DFT results

[transition-state theory on rev-vdW-DF2//r²SCAN+rVV10 (no better than guessing on published processes)] bare Ru(0001) versus methylated amorphous SiO2 (a model of SiOCH), with 2.8 Si-CH3 and 1.4 OH per nm², initial uptake of tricarbonyl(trimethylenemethane)ruthenium after the inhibitor trimethoxy(propyl)silane (100 Pa; a layer with a one-molecule gap in each cell wherever it stays), precursor at 10 Pa (remark: this method missed its lab check on sticking probabilities; first steps on ideal surfaces, not a film's selectivity; one patch of a glass that a learned potential made; the limits are for a further step that takes 1 s or no time; the slab may have a lower form; this approach missed its lab check on selectivity; uptake on Ru(0001) may be too high; uptake on SiOCH may be too low): lower limit of log10 of the uptake rate on Ru(0001) over that on SiOCH (250 °C) = 9.9, lower limit of log10 of the uptake rate on Ru(0001) over that on SiOCH (350 °C) = 9.0, upper limit of log10 of the uptake rate on Ru(0001) over that on SiOCH (250 °C) = 12.3, upper limit of log10 of the uptake rate on Ru(0001) over that on SiOCH (350 °C) = 13.1